First-principles data

formula & symmetry & functional & remark & formation energy from the elements [eV per atom] \\
\hline
Se8SnV2Zr & C2, No. 5 & LDA & doubtful: it includes the strain energy of another functional's geometry & -0.66 \\